Calculated properties

At the PBEsol level, a rhombohedral CdHgSeTe(11-20) slab in #160 (4.5 Å film) shows an E_vac − E_VBM of 5.34 eV.
According to PBEsol, a tetragonal ordered RbCl0.5Br0.5(110) slab in #123 (14.5 Å film) has an E_vac − E_VBM of 5.39 eV.